When CsF (Fm-3m) is measured, the band gap is 10.0 eV.
Q: What does DFT (LDA) give for rock-salt cesium fluoride (space group Fm-3m)?
A: The calculated band-gap energy is 5.38 eV.

Q: What does MACE-MPA-0 (machine-learned potential) give for LaCuNiGe<sub>2</sub> (space group I-4m2)?
A: The lowest ω<sub>opt</sub>(Γ) (< 0 if imaginary) is 38.88 cm-1.

Task: estimate the hybrid DFT (HSE06) result for Pb<sub>5</sub>Si<sub>4</sub>C (space group Imm2) (lattice fixed to that of Sn<sub>5</sub>Si<sub>4</sub>C).
Answer: calculated band-gap energy 0.00 eV

Q: What does DFT (r2SCAN) give for Rb<sub>3</sub>KNa<sub>2</sub>Li<sub>2</sub>Te<sub>4</sub> (space group Fmm2)?
A: The E<sub>form</sub> is -1.22 eV atom⁻¹.

Q: What does SevenNet-0 (machine-learned potential) give for AlB2 (space group P6/mmm) (+3% uniaxial strain along [11-20])?
A: The ΔE vs. the undeformed cell is 7.454 meV/atom and the axial stress under uniaxial loading (tensile positive) is 9.482 GPa.

Task: estimate the hybrid DFT (HSE06) result for Cd<sub>2</sub>Zn<sub>3</sub>S<sub>3</sub>Se<sub>2</sub> (space group R-3m) (remark: doubtful).
Answer: calculated band-gap energy 0.34 eV

Q: What does vdW-DF2 give for C<sub>10</sub>H<sub>18</sub>Br<sub>2</sub>N<sub>4</sub>S<sub>2</sub>Sn (space group P-1) (under uniaxial strain of +1.2% in the [010] direction) (remark: doubtful: the cells may differ in a second way, such as a distortion that only some of them made, so their differences needn't come from the stated change)?
A: The electron effective mass is 4.07 m₀.

Q: What does hybrid DFT (HSE06) give for Ti<sub>5</sub>WMn<sub>4</sub> (space group P4/mmm) (at a pressure of 16 GPa)?
A: The volume is 12.6 Å3/atom.

Q: What does HSE06+D3 give for CClN (space group I4mm) (at a pressure of 2 GPa)?
A: The unit-cell parameter a is 4.668 Å, the c-axis lattice parameter is 5.524 Å, the crystallographic density D<sub>x</sub> is 1.696 g/cc, the ⟨d<sub>NN</sub>⟩ is 1.303 Å and the average distance from the Cl site to the atoms in its nearest-neighbour shell is 1.598 Å.

Q: What does SevenNet-l3i5 (machine-learned potential) give for Cr<sub>2</sub>Fe<sub>3</sub>Ni<sub>4</sub> (space group C2/m)?
A: The bulk modulus B is 145 GPa.

Q: What does hybrid DFT (HSE06) give for Cs<sub>2</sub>PdF<sub>3</sub>Br (space group Amm2) (biaxially strained by -0.75% in the (001) plane)?
A: The volume is 27.2 Å3/atom.

Task: estimate the PET-MAD-S 1.6 (machine-learned potential) result for Sr2LiAuP2 (space group Pmm2).
Answer: volume 22.9 Å3/atom